First-principles data

When ZrRh2Pd (space group P4/mmm, #123) (constrained to the TiRh2Pd lattice) is calculated with r2SCAN, the phonon-limited basal-plane resistivity at 300 K is 10.09 μΩ·cm, the phonon-limited resistivity along the c axis at 300 K is 10.20 μΩ·cm, the e-ph coupling constant is 0.297 and the electron mean free path (EMFP) at 300 K is 8.973 nm. When BeHg2S3 (space group Imm2, #44) is calculated with PBEsol, the calculated energy band gap is 0.53 eV. We ran r2SCAN on CoRu3Ni4 (space group P4/mmm, #123) (constrained to the CoPt3Ni4 lattice) (remark: doubtful) and found that its wavenumber of the lowest-lying optical phonon at the Brillouin zone centre (negative if imaginary) is 81.13 cm⁻¹. We ran AM05 on Sc4Mo4Sn3Ge (space group I4mm, #107) (constrained to the Sc4Nb4Sn3Ge lattice) and found that its density of states N(E) averaged over approximately EF ± 0.4 eV is 0.875 states/eV per atom. When Cu2ZnPbSe4 (space group I-4) (at 6 GPa) is calculated with PBEsol, the wavenumber of the lowest-lying optical phonon at the Brillouin zone centre (negative if imaginary) is 43.61 cm⁻¹. We ran r2SCAN on B1 ZnO (applied [110]–[001] shear of +1.8%) and found that its strain energy is 0.900 meV per atom and its τ_shear is 1.633 GPa. When Li2TlAsBr6 (space group R-3, #148) (constrained to the Li2TlSbBr6 lattice) is calculated with PET-OMat-S (machine-learned potential), the wavenumber of the lowest-lying optical phonon at the Brillouin zone centre (negative if imaginary) is 14.21 cm⁻¹. When HgZnCdSe3 (space group Cc) is calculated with r2SCAN, the mean atomic volume is 26.8 Å³ per atom.